Within DFT (r2SCAN), Al(La)–Al(La) in hexagonal lanthana (charge state 0) (remark: such values missed their lab check, which had only other elements) is found to have an initial-state La 3d BE shift vs. the perfect crystal (avg. of 4 atoms, 3.4 Å from defect center) of 0.14 eV.